{"compound": "PbZrO3(011) with a hexagonal MoTe2(0001) overlayer", "method": "r2SCAN+rVV10", "work of separation [J/m²]": 0.309, "shortest distance across [Å]": 3.04, "interface dipole [eV]": 0.0234}
{"compound": "R-3c LaCuO3(01-12) on I-4 Cu2ZnSnSe4(100)", "method": "r2SCAN+rVV10", "shortest distance across [Å]": 1.79, "interface dipole [eV]": 1.71}
{"compound": "Zn0.4375Cd0.5625Se/Cd0.25Mg0.75Se on Zn0.375Cd0.625Se(001)", "method": "HSE06+SOC", "electron barrier from the first layer into the second [eV]": 0.621, "hole barrier from the first layer into the second [eV]": 0.571, "computed first layer's gap [eV]": 1.67, "computed second layer's gap [eV]": 2.86}
{"compound": "ScPt(110) with a Na(110) overlayer", "method": "r2SCAN+rVV10", "work of separation [J/m²]": 1.10, "shortest distance across [Å]": 2.86, "contact potential [eV]": -0.695}
{"compound": "film of Ba3P4(010) on Sr2NBr(10-14)", "method": "r2SCAN+rVV10 with HSE06 band edges", "valence offset (film less substrate) [eV]": 0.674, "conduction offset (film less substrate) [eV]": -1.13}
{"compound": "film of MgGeN2(100) on MgH2(101)", "method": "r2SCAN+rVV10 with HSE06 band edges", "valence offset (film less substrate) [eV]": 0.752, "conduction offset (film less substrate) [eV]": 0.0379}
{"compound": "YF3(010) with an YSb(100) overlayer", "method": "r2SCAN+rVV10", "shortest distance across [Å]": 2.36, "interface dipole [eV]": 0.699}
{"compound": "AlGa3N4(010) [wurtzite (11-20)] with an Au(100) overlayer", "method": "r2SCAN+rVV10", "remark": "this method failed a lab check: work of separation", "work of separation [J/m²]": 1.49}
{"compound": "ML ZrS2/Os(0001)", "method": "r2SCAN+rVV10", "unrelaxed work of separation [J/m²]": 1.70, "spacing [Å]": 2.22, "work function of the contact [eV]": 5.39, "change of vacuum level on adding the sheet [eV]": -0.0777}
{"compound": "SrTiO3(100) with an AlInP2(100) [zincblende (110)] overlayer, fit 4", "method": "r2SCAN+rVV10", "work of separation [J/m²]": 1.03, "shortest distance across [Å]": 1.86, "interface dipole [eV]": 1.20}
{"compound": "Fm-3m Au(100) on Fm-3m NaBr(100)", "method": "r2SCAN+rVV10 with HSE06 band edges", "remark": "this method failed a lab check: a barrier's change between two metals on one substrate", "electron barrier [eV]": 2.75, "hole barrier [eV]": 2.58}
{"compound": "AlInAs2(100) [zincblende (110)] with a Zn(0001) overlayer", "method": "r2SCAN+rVV10", "remark": "this method failed a lab check: work of separation", "work of separation [J/m²]": 0.601}
{"compound": "C2/c Nb2O5(001) on C2/c BiVO4(110)", "method": "r2SCAN+rVV10 with HSE06 band edges", "valence offset (film less substrate) [eV]": -1.31, "conduction offset (film less substrate) [eV]": -0.341}
{"compound": "HfZrN2", "space_group": "P4/mmm", "method": "DFT-r2SCAN", "volume [Å³/atom]": 11.8}
{"compound": "AlSb(110) with a Ba2Nb5O9(001) overlayer", "method": "r2SCAN+rVV10", "shortest distance across [Å]": 3.43, "interface dipole [eV]": -2.33}
{"compound": "MoC(11-20)/AlF3(01-12), fit 2", "method": "r2SCAN+rVV10 with HSE06 band edges", "remark": "this method failed a lab check: a barrier's change between two metals on one substrate", "electron barrier [eV]": 2.64, "hole barrier [eV]": 8.10}
{"compound": "NbB(111)/CaPdF6(01-12)", "method": "r2SCAN+rVV10 with HSE06 band edges", "remark": "this method failed a lab check: a barrier's change between two metals on one substrate", "electron barrier [eV]": 0.850, "hole barrier [eV]": 3.58}
{"compound": "cubic ZnS(100) with a Ta4AlC3(0001) overlayer, fit 2", "method": "r2SCAN+rVV10", "remark": "this method failed a lab check: work of separation", "work of separation [J/m²]": 2.67}
{"compound": "MnPt on amorphous ZrO2", "method": "DFT-r2SCAN", "remark": "a learned potential made the glass", "work function of the parted electrode [eV]": 4.60, "unrelaxed work of separation [J/m²]": 2.20}
{"compound": "GaAs(111)B with a RaF2(111) overlayer", "method": "r2SCAN+rVV10", "work of separation [J/m²]": 0.375, "shortest distance across [Å]": 1.89, "interface dipole [eV]": -0.906}
{"compound": "CuInTe2(103) with a hexagonal La(0001) overlayer", "method": "r2SCAN+rVV10", "remark": "this method failed a lab check: work of separation", "work of separation [J/m²]": 2.14}
{"compound": "AlGaAs2(100) [zincblende (110)] with a Nd2O2S(01-11) overlayer, fit 2", "method": "r2SCAN+rVV10", "work of separation [J/m²]": 1.06, "shortest distance across [Å]": 1.82, "interface dipole [eV]": -1.97}
{"compound": "film of cubic C(110) on BiInO3(010)", "method": "r2SCAN+rVV10 with HSE06 band edges", "valence offset (film less substrate) [eV]": 0.714, "conduction offset (film less substrate) [eV]": 2.18}
{"compound": "2D heterostructure W0.25Mo0.75Te2/HfS2", "method": "r2SCAN+rVV10 with HSE06 band edges", "remark": "unreliable, as it has next to no gap", "electron barrier from the lower sheet into the upper [eV]": 1.08}